First-principles data

As_S (site 3 of 3) in NbSn2S6 in P-3m1 (1 out of 24) was studied in r²SCAN+D3(BJ), where its substitutional energy equals 1.61 eV.
L10 PdPt was studied in PBE, where its volume equals 15.4 Å³ per atom.
CuInSe2(11-20) surface in R3m (d_slab = 4.1 Å) was studied in PBE, where its E_vac − E_CBM equals 4.18 eV. When CuInSe2 (chalcopyrite, I-42d) is measured, the electron affinity is 4.6 eV (p-type).
Fe_In (site 5 of 5) in ordered InAs0.8Sb0.2 in R3m (x_Fe = 6.67%) was studied in LDA (remark: doubtful: the moment doesn't fit the electron count, so bands are partly filled on this k-mesh), where its calculated highest occupied to lowest unoccupied eigenvalue gap equals 0.000 eV.